DFT results

HSE06 hybrid DFT gives the (100) surface of Fe5O8 in C2/m (14.3 Å film) (remark: doubtful: the run may have ended in a false, metastable or unconverged electronic or spin state) a calculated band gap of 1.61 eV.